| Compound | Functional | Remark | Result |
|---|---|---|---|
| interface between nickel (111) and Sr-terminated strontium stannate (010) (orthorhombic perovskite structure) | r2SCAN+rVV10 | this method failed a lab check: a work of adhesion's change between two substrates | work of separation 1.24 J/m²; work of adhesion (at most twice the metal's surface energy) 1.24 J/m²; contact angle 120 degrees |
| interface between platinum (111) and calcium titanate (001) (orthorhombic perovskite structure) | r2SCAN+rVV10 | this method failed a lab check: a work of adhesion's change between two substrates | work of separation 1.21 J/m²; work of adhesion (at most twice the metal's surface energy) 1.21 J/m²; contact angle 115 degrees |
| I41/amd Mo2N(100) on P-6m2 WN(10-10) | r2SCAN+rVV10 | - | work of separation 3.33 J/m²; shortest distance across 2.04 Å; contact potential -1.08 eV |
| lithium oxide (111)/gadolinium scandate (110) interface | r2SCAN+rVV10 | - | work of separation 0.969 J/m²; shortest distance across 1.79 Å; interface dipole -1.54 eV |
| tantalum diantimonide (001)/hexagonal cadmium sulfide (10-10) interface | r2SCAN+rVV10 | this method failed a lab check: work of separation | work of separation 1.51 J/m² |
| lead chlorofluoride (001)/barium stannate (100) interface | r2SCAN+rVV10 | - | work of separation 0.681 J/m²; shortest distance across 2.64 Å; interface dipole -0.326 eV |
| P63/mmc SrIn2P2(0001) on F-43m GaAs(111)B | r2SCAN+rVV10 | - | work of separation 1.71 J/m²; shortest distance across 2.56 Å; interface dipole -0.968 eV |
| SrSn (010)/aluminum (111) interface | r2SCAN+rVV10 | - | work of separation 0.985 J/m²; shortest distance across 2.99 Å; contact potential -2.09 eV |
| tantalum dioxide (110)/Cu₆Sn₅ (001) interface | r2SCAN+rVV10 | - | work of separation 1.05 J/m²; shortest distance across 2.00 Å; contact potential 0.00566 eV |
| rubidium trisulfide (110)/potassium trisulfide (110) interface | r2SCAN+rVV10 | - | work of separation 0.582 J/m²; shortest distance across 3.17 Å; interface dipole -0.384 eV |
| platinum (111)/Ta₂GaC (0001) interface | r2SCAN+rVV10 | - | work of separation 6.21 J/m²; shortest distance across 2.52 Å; contact potential 0.791 eV |
| Fm-3m YP(100) on I4/mmm Rb2HgO2(001) | r2SCAN+rVV10 | this method failed a lab check: work of separation | work of separation 0.644 J/m² |
| calcium sulfide (100)/thallium indium disulfide (0001) interface | r2SCAN+rVV10 | - | work of separation 0.243 J/m²; shortest distance across 3.24 Å; interface dipole -0.0420 eV |
| iron diphosphide (101)/strontium titanate (100) interface | r2SCAN+rVV10 | - | work of separation 1.76 J/m²; shortest distance across 1.68 Å; interface dipole 0.571 eV |
| potassium (110)/copper gallium telluride (110) interface | r2SCAN+rVV10 | this method failed a lab check: work of separation | work of separation 1.05 J/m² |
| Pm-3n Nb3Ge(110) on Fm-3m Na2S(110), fit 2 | r2SCAN+rVV10 | this method failed a lab check: work of separation | work of separation 1.35 J/m² |